DFT results

## short-circuited CoSi₂(111)/Al₀.₇₅Sc₀.₂₅N(0001)/CoSi₂(111) capacitor with a wurtzite film and Si-terminated electrodes, 8 cation planes thick, ordered alloy with zigzag chains of the rarer cation, fluorite-type CoSi2 strained to fit the film, abrupt single-domain model
r2SCAN+rVV10 results
remark: not checked against measurements; an electrode reconstructed
out-of-plane electric field E_film (negative if opposed to the polarization P): 2.7 MV/cm

## gas-phase reaction CH3C(CH3)C(CH3)CH3 → CH3C(CH3)CCH3 + CH3
a collision-limit estimate on ωB97M-V//PBE0-D3(BJ) with Lindemann falloff results
remark: not checked against measurements
log10 of the upper limit to the rate constant in s⁻¹ at 300 °C in 100 Pa of N₂: -17.4

## otherwise H-covered 4H-SiC(11-20), reaction PH2* → PH* + H* (decomposition of an adsorbed fragment; the group's H moves to a surface C atom that is bonded to its site) at two bonded surface atoms (Si-PH2 and bare C), 1.07 nm² cell
RPBE//r2SCAN+rVV10 results
remark: not checked against measurements
net energy change on reaction, ΔE: -0.77 eV

## a-InGaZnO₄ cooled at a rate of 3 × 10¹² K/s, Zn atom (neighbours O at 1.91, 1.94, 1.95 and 2.12 Å; H at 1.82 Å; nearest metal In at 3.22 Å; 1.82 Å from the defect) at interstitial H (charge 0; as H on metal; nearest metals Zn at 1.8 Å, Ga at 2.7 Å, Zn at 2.8 Å, Ga at 3.1 Å and Ga at 3.2 Å)
LAK on r2SCAN geometries results
remark: a learned potential made the glass; the isotropic part lacks core polarization; this form is never the stable one in HSE06
a_iso(⁶⁷Zn): -63.6 MHz
⁶⁷Zn hyperfine principal value (smallest in magnitude): -42.5 MHz
principal value of A(⁶⁷Zn) with the second-largest magnitude: -68.7 MHz
principal value of A(⁶⁷Zn) with the largest magnitude: -79.7 MHz

## elementary step Rh(CH₂CHCH₂)₂(CH₂CHCH)* → Rh(CH₂CHCH₂)₂* + CH₂CHCH* on RhAl(110) with mixed Al/Rh termination
harmonic transition-state theory on optB88-vdW//rev-vdW-DF2 results
remark: the same calculation in rev-vdW-DF2 missed its lab check on barriers
log10 of the forward rate constant in s⁻¹ at 200 °C: 9.3
log10 of the forward rate constant in s⁻¹ at 300 °C: 10.1
log10 of the forward rate constant in s⁻¹ at 400 °C: 10.7
log10 of the reverse rate constant in s⁻¹ at 300 °C, per site at unit coverages: 7.5

## gas-phase dissociative ionization e⁻ + HfCp2(NH2)2 → HfCp(NH2)2 + Cp⁺ + 2 e⁻
r2SCAN-D4//ωB97X-D3(BJ) results
remark: not checked against measurements
0 K thermochemical threshold energy: 11.94 eV

## diamond cubic Si in Fd-3m, Ga on Si's site, charge -1, no free-carrier scattering, 1e20 defects/cm³
HSE06 (partly with r2SCAN force constants) + T-matrix and Boltzmann transport results
remark: the same calculation in r2SCAN missed its lab check on dopants that give free carriers
lattice thermal conductivity κ_L at 300 K for a boundary mean free path of 20 nm: 14.1 W m⁻¹ K⁻¹
lattice thermal conductivity κ_L at 300 K for a boundary mean free path of 100 nm: 28.6 W m⁻¹ K⁻¹
lattice thermal conductivity κ_L at 300 K for a boundary mean free path of 1000 nm: 49.0 W m⁻¹ K⁻¹

## Au on Ta's site in amorphous Ta36Si14N50, mean over sites
r2SCAN results
remark: not checked against measurements; a learned potential made the glass; the glass settled further at some sites; only 1 site gave a value
E_sub with μ_Au and μ_Ta set to the bulk elements: 2.77 eV

## reaction Ru(chd)(CO)3* → Ru(chd)(CO)2* + CO* on Ru(0001) precovered with 10.1 H per nm², 1.59 nm² cell, chd: 1,3-cyclohexadiene
harmonic transition-state theory on r2SCAN+rVV10//rev-vdW-DF2 results
remark: the same calculation in rev-vdW-DF2 missed its lab check on clean surfaces' barriers; the search may have missed a lower arrangement of the layer; no saddle was found on the path; may be too fast, as any rise to the separated fragments isn't counted
log10 of the reactive uptake coefficient at 300 °C, excluding site blocking by the layer: 0.0

## tetragonal HfCd in P4/nmm, r2SCAN structure
HSE06 results
a-axis ρ₀λ figure of merit in the constant-mean-free-path approximation: 15.4 ×10⁻¹⁶ Ω m²
ρ₀λ product along c (constant mean free path approximation): 21.2 ×10⁻¹⁶ Ω m²
product of bulk resistivity and electron mean free path ρ_0λ (constant λ, conductivity averaged over directions): 17.0 ×10⁻¹⁶ Ω m²

## SiO₂(101) surface (α-cristobalite) bearing 4.9 OH/nm² as single silanols, reaction O-SiH(NMe2)2* + O3 → O-SiH(NMe2)(NMeCH2-OOOH)* (oxidant's insertion; following O-H* + SiH(NMe2)3 → O-SiH(NMe2)2* + HNMe2; the grafted Si is bonded to one O of the surface), 1.63 nm² cell
HSE06-D3(BJ)//r2SCAN+rVV10 results
remark: not checked against measurements
energy change on going from the separated reactants to the product: -2.29 eV
E(product, best site found) − E(separated reactants): -2.57 eV

## W-doped 180° (100) domain wall (W on the Hf site) in the polar orthorhombic Pca2_1 phase of Hf₀.₅Zr₀.₅O₂, with the tetragonal pattern reversed and the polar layers in register, cations ordered in planes that alternate along c, charge +2, defect at (0, 0, 0) of the non-polar parent's cell, one defect per 51 Å² of wall
r2SCAN+rVV10 results
remark: not checked against measurements; uncorrected for its images' field, which can attract the wall
domain-wall binding energy of the defect (positive = bound): 0.164 eV
defect energy offset between the two domains, magnitude: 0.005 eV

## antipolar o-Hf₀.₅Zr₀.₅O₂ (011) film (Pbca, freestanding, 7 cation layers thick), indexed on a 10.0 × 5.2 × 5.1 Å cell, Hf and Zr in alternate planes, bare
r2SCAN+rVV10 results
remark: not checked against measurements
surface stress f along the 7.29 Å cell axis (f > 0 for tension): 5.55 N/m
surface stress σ_s perpendicular to the 7.29 Å cell vector (negative if compressive): -0.78 N/m
absolute off-diagonal component of the surface stress tensor, with one axis along the 7.29 Å cell edge: 0.02 N/m

## gas-phase oxidative addition Pt(CH3)2(cod) + HI → PtH(CH3)2(cod)I, cod: 1,5-cyclooctadiene
ωB97M-V//ωB97X-D3(BJ) results
remark: this method missed its lab check on activation energies
Δ‡H at 298 K (singlet PES, referenced to separated reactants): 47.1 kJ/mol

## ZnO, yttrium-for-zinc substitution, charge +1, no free-carrier scattering, 1e20 defects/cm³, averaged over directions
PBEsol (partly with r2SCAN force constants) + T-matrix and Boltzmann transport results
remark: the same calculation in r2SCAN missed its lab check on dopants that give free carriers; the defect's scattering is probably a little low
lattice thermal conductivity κ_L at 300 K including only the force-constant perturbation of the defect: 32.9 W m⁻¹ K⁻¹

## non-crystalline In–Ga–Zn oxide with [In]:[Ga]:[Zn] = 5:1:6, In atom (bonded to 6 O; to 5 O without the defect; 3.35 Å from the defect) at an O vacancy (charge +2; the missing O was bonded to 2 In and 1 Zn; nearest metals Zn at 2.1 Å, In at 2.4 Å, In at 2.4 Å, Zn at 3.0 Å and In at 3.3 Å)
HSE06 on r2SCAN geometries results
remark: such values missed their lab check, which had only other elements; a learned potential made the glass; includes a lasting rearrangement of the glass
quadrupole coupling constant C_Q of ¹¹⁵In: 66 MHz

## Ni vacancy on Ni/Si-terminated fluorite NiSi2(331), ideal cut, lowest-energy termination
PBEsol results
remark: the same calculation in r2SCAN missed its lab check on pure metals' adatoms; its lowest form is Si vacancy plus Si on Ni's site; a lower path may exist; this ideal face wouldn't be stable in equilibrium
barrier height for migration along the [-110] direction: 1.45 eV
relative saddle energy (path ∥ [-110], unreconstructed defect taken as zero): 1.25 eV

## (2×1)-reconstructed Ge(100) carrying one Cl on every dimer atom, etch step (*Ge)GeCl3 → *GeCl + GeCl2(g) (GeCl2 leaving; once the site has reacted with 2 HCl), 1.28 nm² cell
r2SCAN+rVV10 results
remark: includes the strain of a crowded layer
Ge-Cl separation at the saddle point (bond formed in the reaction): 2.46 angstrom
Ge-Cl separation at the saddle point (bond broken in the reaction): 2.49 angstrom
Ge-Ge distance at the transition state, a bond that the reaction breaks: 2.85 angstrom
minimum possible magnitude of the TS imaginary frequency: 77 cm-1

## hexagonal LaPdAs in P6₃/mmc, r2SCAN structure
r2SCAN results
areal ballistic conductance for transport normal to the (0001) plane: 0.0245 ×10¹⁵ S/m²
areal ballistic conductance for transport normal to the (10-10) plane: 0.0622 ×10¹⁵ S/m²
areal ballistic conductance for transport normal to the (11-20) plane: 0.0618 ×10¹⁵ S/m²
areal ballistic conductance for transport normal to the (10-11) plane: 0.0577 ×10¹⁵ S/m²

## MgO, barium-for-magnesium substitution, neutral
HSE06 (partly with r2SCAN force constants) + T-matrix and Boltzmann transport results
remark: the same calculation in r2SCAN missed its lab check
phononic thermal conductivity at 300 K with 1 × 10¹⁷ defects per cubic centimeter: 54.8 W m⁻¹ K⁻¹
κ_L at 300 K with 1 × 10¹⁸ defects/cm³: 54.2 W m⁻¹ K⁻¹
lattice thermal conductivity at 300 K for a defect concentration of 1 × 10¹⁹ cm⁻³: 50.3 W m⁻¹ K⁻¹
κ_ph (T = 300 K, N_def = 1 × 10²⁰ cm⁻³): 34.2 W m⁻¹ K⁻¹
κ_lat(300 K) at a defect concentration of 1×10²¹ cm⁻³: 12.9 W m⁻¹ K⁻¹

## Li2CdGe in Fm-3m, r2SCAN structure
r2SCAN + spin-orbit coupling results
remark: the lattice has imaginary phonons at 295 K in one or more functionals
⟨v_F⟩: 10.0 ×10⁵ m/s

## BF* → B* + F* on Mo(321)
r2SCAN+rVV10//rev-vdW-DF2 results
remark: the same calculation in rev-vdW-DF2 missed its lab check
activation barrier relative to the adsorbed reactant: 0.58 eV

## Ta₂O₅ with an amorphous structure, one H2O molecule, at one cell's bottleneck, in a ring of 6 Ta and 6 O atoms, centred 0.98 Å from the nearest atom of the undisturbed glass, closest contact H to O 1.75 Å
r2SCAN+rVV10 results
remark: not checked against measurements; a learned potential made the glass; bonds of the glass change; for the intact gas, which may also react with the glass; a lower path may be missing; the top is approximate, as no saddle converged
E_a for permeation (highest transition state on the easiest route through the glass vs. the free gas): 0.55 eV
energy barrier for diffusion along the easiest path through the glass (highest point minus lowest-energy site): 1.52 eV
ΔE_ZPE for the barrier to permeation: 0.12 eV

## slab model of the orthorhombic Pca21 ZrO₂ (001) surface (free-standing, 4 cation layers), polar axis c, 1×2 cell, with 1 × (O²⁻ added on the positive face and O²⁻ taken off on the negative face) per 53 Å² cell
HSE06 on r2SCAN+rVV10 geometries results
remark: this method missed its lab check; it may have no barrier to the lower form; only metastable; the k-mesh can miss a band edge
ionization energy from the bulk VBM at the positive polar surface: 7.78 eV
IP (bulk VBM, P⁻ surface): 8.67 eV

## additional F atom in a-Ti₃₇Al₂₇C₃₆, in one cell, at the most stable site, with nearby atoms Al 1.82, Ti 2.12, Ti 2.16 Å away
r2SCAN results
remark: a learned potential made the glass
F net atomic charge (Bader partitioning): -0.93 e
partial atomic volume Ω_F (rough estimate): 4.1 Å3
largest shift in a host atom's position (one titanium atom): 0.51 angstrom

## gas-phase reaction ZrCl3(NSi2H6) → ZrCl3 + NSi2H6, NSi2H6: disilylamido
a collision-limit estimate on ωB97M(2)//PBE0-D3(BJ) results
remark: not checked against measurements
log10 of an upper bound on the high-pressure rate constant in s⁻¹ at 200 °C: -30.8
log10 of an upper bound on the high-pressure rate constant in s⁻¹ at 300 °C: -22.0
log10 of an upper bound on the high-pressure rate constant in s⁻¹ at 400 °C: -15.9

## gaseous BH2(NEt2)⁺, doublet, cation of: (diethylamino)borane
ωB97X-D3(BJ) results
Hirshfeld atomic charge of B: 0.29 e
Hirshfeld charge on each terminal H atom bonded to the central B: -0.01 e
net Hirshfeld charge on the diethylamide ligand: 0.73 e
integrated spin density on the B atom (Hirshfeld partitioning): 0.08
unpaired spin population on each terminal H of the central B from Hirshfeld analysis: 0.02
Hirshfeld spin on the diethylamide ligand: 0.88

## protolytic equilibrium [TaCl₂(OH)₃(H₂O)] ⇌ [TaCl₂(OH)₄]⁻ + H⁺ in aqueous medium
ωB97M-V/SMD//B3LYP-D4 with 12 explicit outer waters results
remark: this method missed its lab check; the method's mean absolute error on like measurements is 1.6 log units
dissociation constant (pKa, 25 °C): 1.1
Δ_rG⦵(25 °C): 6.1 kJ/mol

## hexagonal WC in P-6m2, neutral vacancy on the tungsten sublattice
r2SCAN results
remark: not checked against measurements
formation energy referenced to bulk W: 6.50 eV

## amorphous Ga-Zn-O with Ga:Zn = 5:1, Ga atom (bonded to 5 O; 3.81 Å from the defect) at an O vacancy (charge +2; the missing O was bonded to 2 Ga and 2 Zn; nearest metals Ga at 2.2 Å, Ga at 2.4 Å, Zn at 2.5 Å, Zn at 2.7 Å and Ga at 3.0 Å)
r2SCAN results
remark: such values missed their lab check; a learned potential made the glass; includes a lasting rearrangement of the glass
⁷¹Ga quadrupolar coupling constant C_Q: -11.0 MHz
η (EFG): 0.80

## β-Si3N4 in P63/m, N on Si's site, net spin 1 μB at charge -2 and 0 μB at charge -3
DD-r2SCAN results
charge-state transition level (2−/3−) referenced to the VBM: 4.52 eV
charge-state transition level (2−/3−) under the CBM: 2.43 eV

## the aqueous oxidation of the Ge-Ge bond of GeH(GeH3)2-GeH3 (a cluster model of germanium) by peracetic acid, 3 further explicit waters, etchant at 1 mol/L, one-step oxidation
ωB97M-V/SMD//B3LYP-D4 results
remark: this method missed its lab check
relative electronic energy of the pre-reactive complex (separated reactants set to zero): -36.7 kJ/mol
E_el(product complex) − E_el(separated reactants): -388.5 kJ/mol